First-principles data

| Crystal | Space group | Theory | Volume deformation potential aV of the smallest direct HSE06 gap [eV] |
|---|---|---|---|
| cubic Na3 O3 Y1 | Pm-3m | HSE06 under pressure (with r2SCAN's cells and pressures) | -1.43 |
| Rb2Te | P63/mmc | HSE06 under pressure (with r2SCAN+rVV10's cells and pressures) | -2.59 |
| triclinic I10 Os1 Y6 | P-1 | HSE06 under pressure (with r2SCAN+rVV10's cells and pressures) | 1.06 |
| corderoite (Hg3S2Cl2) | - | HSE06 under pressure (with r2SCAN+rVV10's cells and pressures) | -0.12 |
| trigonal Ge1 I10 Tl6 | P-31c | HSE06 under pressure (with r2SCAN+rVV10's cells and pressures) | 3.41 |
| monoclinic Cl1 Cs5 S2 | P21/c | HSE06 under pressure (with r2SCAN+rVV10's cells and pressures) | -2.28 |